Calculated properties

1. cubic AgCuNiSn (F-43m, #216), (110) face, 4.4 Å thick film: DFT-PBE work function 4.20 eV
2. mackinawite (FeS) (P4/nmm, #129), 2D sheet, 5L: r2SCAN+rVV10 (remark: doubtful) work function 5.00 eV
3. monoclinic YScSiO5 (C2, #5): DFT-PBE (remark: doubtful: it includes the strain energy of another functional's geometry) energy of formation -3.31 eV per atom
4. Ba3In2O6 (I4/mmm), (101) surface, 12.3 Å film: DFT-PBEsol ionization potential 4.54 eV
5. tetragonal NaZnAs (P4/nmm, #129), neutral As vacancy defect (VAs), 24 atoms per supercell, pure elements as reference: revPBE+D3(BJ) (remark: doubtful: it includes the strain energy of another functional's geometry) defect formation energy 2.70 eV
6. monoclinic NbS2Cl2 (C2/m, #12), 2D sheet, 1-layer slab: PET-OMAD-S+D3(BJ) (machine-learned potential) energy of formation -1.12 eV per atom
7. rhombohedral CdCl2 (R-3m, #166), 2D sheet, 1-layer slab: DFT (LDA) energy of formation -1.27 eV per atom
8. hexagonal HfMoN2 (P-6m2, #187), Zr atom occupying a Hf lattice site (ZrHf), Zr doping level: 25%: WC density of states within about 0.4 eV of the Fermi level 0.293 states/eV per atom